Simulation summary

When an As(Si) center in Si (charge state +1, free-carrier scattering neglected, defect concentration 1 × 10²⁰ cm⁻³, T = 300 K, RTA) is calculated with HSE06 (partly with r²SCAN force constants) + T-matrix and Boltzmann transport (remark: the same calculation in r2SCAN missed its lab check on dopants that give free carriers), the phonon frequency at 50% cumulative lattice thermal conductivity is 1.7 THz and the mean free path below which phonons carry 50% of the heat is 1400 nm. When a Pb(Ge) center in zinc blende Ge0.5Si0.5 (RTA, T = 300 K, defect concentration 1×10²⁰ cm⁻³, charge state 0, ordered model) is calculated with PBEsol (partly with r²SCAN force constants) + T-matrix and Boltzmann transport (remark: the same calculation in r2SCAN missed its lab check; the real, disordered material conducts heat much less well), the phonon frequency at 50% cumulative lattice thermal conductivity is 1.9 THz and the mean free path below which phonons carry 50% of the heat is 150 nm. We ran HSE06 (partly with r²SCAN force constants) + T-matrix and Boltzmann transport on a Co(Al) center in α-Al2O3 (defect charge -1, spin moment 3 μ_B, concentration 1·10²⁰ cm⁻³, RTA solution at T = 300 K, neglecting scattering by free electrons and holes) (remark: the same calculation in r2SCAN missed its lab check on dopants that give free carriers; the defect's scattering is probably a little low; leaves out scattering by the defect's spin or reorientation) and found that its phonon frequency at 50% cumulative lattice thermal conductivity is 4.3 THz and its mean free path below which phonons carry 50% of the heat is 51 nm. We ran HSE06 (partly with r²SCAN force constants) + T-matrix and Boltzmann transport on an In(C) center in 4H-SiC (P6_3mc) (polytype 4H, h-type C site, defect charge +1, unpaired electrons: 2, carrier scattering omitted, 1E20 defects/cm3, temperature 300 K, relaxation-time approx.) (remark: the same calculation in r2SCAN missed its lab check on dopants that give free carriers; the defect's scattering is probably a little low; leaves out scattering by the defect's spin or reorientation; from a small supercell, whose images affect the defect strongly) and found that its phonon frequency at 50% cumulative lattice thermal conductivity is 2.6 THz and its mean free path below which phonons carry 50% of the heat is 300 nm.